When orthorhombic CZGeS is calculated with r²SCAN+rVV10, the magnetization M is 0.00 μ_B/atom.
When antiperovskite La$_{3}$InC is calculated with r²SCAN+rVV10, the magnetization M is 0.00 μ_B/atom.
We ran PBE0 on Y24Al7OsO48 in Cm (remark: the magnetic order is undecided) and found that its magnetization M is 0.01 μ_B/atom.
When ZrTi$_{2}$C$_{2}$ in R$\bar{3}$m is calculated with r2SCAN meta-GGA, the magnetization M is 0.00 μ_B/atom.
We ran r2SCAN meta-GGA on Mg$_{2}$PtCu$_{3}$ in R$\bar{3}$m and found that its magnetization M is 0.00 μ_B/atom.
When Y$_{3}$GaO$_{6}$ in Ia$\bar{3}$ is calculated with r2SCAN meta-GGA, the magnetization M is 0.00 μ_B/atom.
We ran r²SCAN+rVV10 on Sc$_{5}$Te$_{8}$ in C2/m and found that its magnetization M is 0.00 μ_B/atom.
When K$_{2}$TcN$_{3}$ in Cmcm is calculated with r2SCAN meta-GGA, the magnetization M is 0.00 μ_B/atom.
We ran r2SCAN meta-GGA on YBi$_{12}$O$_{20}$ in I23 and found that its magnetization M is 0.00 μ_B/atom.
When CuIn$_{5}$Se$_{4}$S$_{4}$ in P$\bar{4}$2m is calculated with r2SCAN meta-GGA, the magnetization M is 0.00 μ_B/atom.
When Cs6CaTe4 in P63mc is calculated with r²SCAN+rVV10, the magnetization M is 0.00 μ_B/atom.
When tantalum trisulphide in C2/m is calculated with r²SCAN+D4, the magnetization M is 0.00 μ_B/atom.
We ran r2SCAN meta-GGA on Y4TiN4 in I4/m (remark: the magnetic order is undecided) and found that its magnetization M is 0.00 μ_B/atom.
When VSi in R-3m is calculated with r2SCAN meta-GGA, the magnetization M is 0.00 μ_B/atom.
We ran r²SCAN+U on ordered Cs$_{0.75}$Rb$_{0.25}$CuS$_{2}$O$_{8}$ in P$\bar{1}$ and found that its magnetization M is 0.00 μ_B/atom.
We ran PBE0 on AgIn$_{7}$Si$_{4}$F$_{24}$ in P$\bar{4}$3m and found that its magnetization M is 0.00 μ_B/atom.